First-principles data

crystal & system & theory & remark & result \\
\hline
Nb$_3$Pt contact on diamond(100) & - & r²SCAN with HSE06 band edges & this method failed its lab check & E$_c$ − E$_F$ at the interface 3.78 eV; E$_F$ − E$_v$ at the interface 1.51 eV \\
interstitial Na at the Ge/Si(110) interface & 1.59×10¹⁴ per cm² & r2SCAN & - & energy of segregation from the silicon interior to the interface -0.36 eV; energy of segregation from the germanium interior to the interface 0.01 eV; transfer energy from bulk Si to bulk Ge -0.37 eV \\
CaNb$_2$O$_4$(100) on a PtAs$_2$(100) substrate & - & r²SCAN+rVV10 with HSE06 band edges & - & CBM of CaNb$_2$O$_4$ relative to PtAs$_2$ 1.49 eV \\
AlGaAs (Al fraction 0.8125)/AlGaAs (Al fraction 0.4375) heterojunction (substrate: Al$_{0.4375}$Ga$_{0.5625}$As(001)) & - & HSE06 + SOC & - & CBM of Al$_{0.4375}$Ga$_{0.5625}$As relative to Al$_{0.8125}$Ga$_{0.1875}$As 0.154 eV; VBM of Al$_{0.8125}$Ga$_{0.1875}$As relative to Al$_{0.4375}$Ga$_{0.5625}$As -0.221 eV; calculated band gap of Al$_{0.8125}$Ga$_{0.1875}$As 1.977 eV; calculated band gap of Al$_{0.4375}$Ga$_{0.5625}$As 1.910 eV \\
I-42d ZnSnSb2(100) on F-43m InSb(100), fit 2 & - & r²SCAN+rVV10 with HSE06 band edges & not checked against measurements & VBM of ZnSnSb$_2$ relative to InSb 0.09 eV; CBM of ZnSnSb$_2$ relative to InSb 0.37 eV \\
amorphous Si$_{0.9}$Dy$_{0.1}$O$_{1.95}$/monolayer WS$_2$ & - & dielectric-dependent PBE0 & a learned potential made the glass; this method failed its lab check; 4f levels left out & calculated insulator band gap 8.868 eV \\
VFeSb(110)/SiGe(110) stack & - & r²SCAN+rVV10 & - & work of separation W$_{sep}$ 3.41 J m-2; shortest interatomic distance across the interface 2.21 Å; interface dipole barrier -0.19 eV \\
Y$_2$SiO$_5$(20$\bar{1}$)/CoSi$_2$(111) stack & - & r²SCAN+rVV10 & an idealized interface; this method failed its lab check & inverse interface capacitance (electronic and ionic response) 0.1 m²/F; ΔEOT in the static (relaxed-ion) limit 0.0 Å \\